First-principles data

AlN in F-43m, under (111)[1-10] shear, all other stress components relaxed by r2SCAN meta-GGA → shortest Al–N bond length at peak stress among bonds present in the unstrained crystal 1.88 Å, max. Al-N interatomic distance at max. stress (zero-strain neighbor list) 1.92 Å